First-principles data

At the DFT (LDA) level, CoAsO4 [Pnc2] shows a calculated E_gap (HOMO-LUMO) of 0.122 eV.
At the AM05 level, a neutral Pt vacancy defect (Vac_Pt) (4-fold site) in RbPt2Se3 [R-3m] (24-site supercell) shows a calculated E_gap (HOMO-LUMO) of 0.000 eV.
According to DFT (r2SCAN), a Mg atom occupying a Pb lattice site (Mg_Pb) in β-plumbic oxide [P42/mnm] (substitution level 1/8) has a calculated E_gap (HOMO-LUMO) of 0.000 eV.
According to hybrid DFT (HSE06), a neutral P vacancy (site 4 of 5) in Ga5AlP5Sb [Pmm2] (24-atom cell) has a calculated E_gap (HOMO-LUMO) of 0.000 eV.
At the BEEF-vdW level, Te substituting for Ge (site 2 of 2) in 4H-Ge [P63/mmc] (1 in 72) shows a calculated E_gap (HOMO-LUMO) of 0.000 eV.
According to LC-ωPBE, a neutral F vacancy defect (Vac_F) (next to 2 Bi, 8 F, 1 Hg and 1 Na) in NaHgBiF6 [P3] (27-site supercell) has a calculated E_gap (HOMO-LUMO) of 6.529 eV, a total magnetization of the cell of 1 μB and a largest single-site spin moment (m_max) of 0.371 μB.
According to DFT (r2SCAN), Hg substituting for Cu in Cu2CdSnTe4 [I-42m] (1 in 8) has a calculated E_gap (HOMO-LUMO) of 0.000 eV.
According to HSE06+D3(BJ), a Bi atom occupying a Sb lattice site (Bi_Sb) (site 2 of 3) in Sb3Te2S [P-3m1] (substitution level 1/18) has a calculated E_gap (HOMO-LUMO) of 0.062 eV.